Simulation summary

formula & system & theory & remark & result \\
\hline
amorphous InGaZnO4 with a low mass density of 5.53 g cm⁻³ & Ga atom (neighbours O at 1.82, 1.84, 1.85 and 1.99 Å; nearest metal Zn at 3.13 Å; 2.27 Å from the defect) at an O vacancy (charge +2; the missing O was bonded to 1 Ga and 2 Zn; nearest metals Zn at 2.2 Å, Ga at 2.3 Å, Zn at 2.5 Å, Zn at 3.1 Å and Ga at 3.7 Å) & r2SCAN & such values missed their lab check; a learned potential made the glass & quadrupole coupling C_Q of ⁷¹Ga 29.5 MHz; field-gradient asymmetry η 0.49 \\
gas-phase dissociation GaMe(hfac)⁺ → Ga(hfac)⁺ + CH3 & hfac: hexafluoroacetylacetonato & ωB97M-V//ωB97X-D3(BJ) & not checked against measurements & dissociation energy at 0 K 3.80 eV \\
amorphous mixed oxide of indium, gallium and zinc in the atomic proportions 4:2:3 & Ga atom (bonded to 4 O; 3.64 Å from the defect) at an O vacancy holding one H (charge +1; as H on metal; the missing O was bonded to 2 In and 1 Ga; nearest metals Ga at 1.7 Å, In at 2.2 Å, In at 2.3 Å, Zn at 2.7 Å and Zn at 3.5 Å) & LAK on r²SCAN geometries & such values missed their lab check; a learned potential made the glass & quadrupole coupling C_Q of ⁷¹Ga 12.8 MHz \\
the reactant complex of the gas-phase ligand exchange MoO2Br2 + Al(C2H5)3 → MoO2(C2H5)Br + Al(C2H5)2Br & singlet & r²SCAN-D4//ωB97X-D3(BJ) & not checked against measurements & enthalpy at 298 K relative to the separated reactants -63.3 kJ/mol \\